Computed values

A neutral scandium vacancy defect in Al3 Cu2 Hf2 Ni1 Sc1 in Amm2 (supercell size: 36 atoms, reference: pure elements) was studied in MS-B86bl (remark: doubtful: it includes the strain energy of another functional's geometry), where its defect formation energy equals 3.76 eV. A neutral gallium-on-titanium antisite defect in Ga1 Ti2 in I4/mmm (Ga-rich case, periodic cell with 27 atoms) was studied in PET-OMat-S (machine-learned potential), where its defect formation energy equals -0.49 eV. Within PBEsol+D3(BJ), a neutral Zn vacancy (site 6 of 6) in Zn6S3Se2Te in P3m1 (36-atom cell, from the pure elements) (remark: doubtful: it includes the strain energy of another functional's geometry) is found to have a defect formation energy of 3.44 eV. Within rVV10, a neutral selenium-on-tellurium antisite defect in Hf2 Se3 Te1 in Pm (supercell size: 24 atoms, reference: pure elements) is found to have a defect formation energy of -0.79 eV. A neutral Co-on-Fe antisite in NbFeCo4 in F-43m (24-atom cell, from the pure elements) was studied in OFR2 (remark: doubtful: it includes the strain energy of another functional's geometry), where its defect formation energy equals 0.08 eV. A neutral aluminum vacancy defect (site 2 of 3) in Al5 Hf1 Rh6 in C2/m (supercell size: 36 atoms, reference: pure elements) was studied in HSE (remark: doubtful: it includes the strain energy of another functional's geometry), where its defect formation energy equals 2.26 eV. Within r²SCAN, a neutral palladium-on-silver antisite defect in Ag1 Ni1 Pd6 in P4/mmm (supercell size: 32 atoms, reference: pure elements) is found to have a defect formation energy of 0.01 eV. Within r²SCAN, a neutral tantalum-on-molybdenum antisite defect in C1 Mo1 N1 Ta1 in P3̄m1 (supercell size: 32 atoms, reference: pure elements) is found to have a defect formation energy of -0.91 eV. A neutral Y-on-Bi antisite in YBiO2F2 in P-4m2 (24-atom cell, from the pure elements) was studied in MACE-MPA-0 (machine-learned potential), where its defect formation energy equals -6.02 eV. Within r²SCAN+rVV10, a neutral silicon-on-technetium antisite defect in B20 TcSi (Tc-rich case, periodic cell with 32 atoms) (remark: doubtful: it includes the strain energy of another functional's geometry) is found to have a defect formation energy of 2.74 eV. Within HSE, a neutral Pd-on-Bi antisite in Ti2Pd2GaBi in I-42d (24-atom cell, from the pure elements) (remark: doubtful: it includes the strain energy of another functional's geometry) is found to have a defect formation energy of 2.15 eV. Within optPBE-vdW, a neutral oxygen vacancy defect (next to 1 V) in Mo1 O8 Sr4 V1 in Cmmm (supercell size: 28 atoms, reference: pure elements) (remark: doubtful: it includes the strain energy of another functional's geometry) is found to have a defect formation energy of 5.87 eV. Within PET-OMat-S (machine-learned potential), a neutral Se vacancy (site 1 of 3) in BaSe3 in Pc (32-atom cell, Se-rich) is found to have a defect formation energy of 0.52 eV. Within GGA-PBEsol, a neutral Cu vacancy (6-fold site) in Ag7Cu3 in R-3m (40-atom cell, Cu-rich) is found to have a defect formation energy of 1.19 eV. Within optB88-vdW, a neutral aluminum-on-tantalum antisite defect (site 4 of 4) in Al1 C3 Ta2 Zr2 in P3m1 (supercell size: 48 atoms, reference: pure elements) (remark: doubtful: it includes the strain energy of another functional's geometry) is found to have a defect formation energy of 2.32 eV. A neutral aluminum-on-indium antisite defect (site 2 of 3) in Al2 In3 P5 in Cm (supercell size: 30 atoms, reference: pure elements) was studied in GGA-PBEsol, where its defect formation energy equals -0.68 eV. Within r²SCAN, a neutral phosphorus vacancy defect (site 2 of 2) in As2 Ga4 In1 P3 in I4̄m2 (supercell size: 30 atoms, reference: pure elements) is found to have a defect formation energy of 3.97 eV. Within HSE, a neutral F interstitial in BaUO4 in Pbcm (24-atom cell, from the pure elements) (remark: doubtful: it includes the strain energy of another functional's geometry) is found to have a defect formation energy of -0.63 eV. Within GGA-PBEsol, a neutral lithium-on-silver antisite defect in Ag1 Cl2 Li1 in I4̄2d (supercell size: 32 atoms, reference: pure elements) is found to have a defect formation energy of -2.89 eV. A neutral germanium vacancy defect (site 3 of 6) in Ge3 Sn1 in R3m (Ge-rich case, periodic cell with 32 atoms) was studied in GGA-PBEsol, where its defect formation energy equals 2.15 eV. A neutral iridium vacancy defect in Al6 Ir1 La1 in P4/mmm (supercell size: 32 atoms, reference: pure elements) was studied in r²SCAN, where its defect formation energy equals 3.78 eV. Within r²SCAN, a neutral Co vacancy in YCo2Si2 in I4/mmm (25-atom cell, from the pure elements) is found to have a defect formation energy of 1.68 eV. A neutral magnesium vacancy defect (next to 1 In, 7 Mg and 5 Zn) in In1 Mg3 Zn1 in C2/m (supercell size: 30 atoms, reference: pure elements) was studied in LDA (remark: doubtful: it includes the strain energy of another functional's geometry), where its defect formation energy equals 0.94 eV. Within HSE, a neutral nickel self-interstitial in Cu3 Ni3 S8 in R3̄m (supercell size: 28 atoms, reference: pure elements) (remark: doubtful: it includes the strain energy of another functional's geometry) is found to have a defect formation energy of -0.01 eV.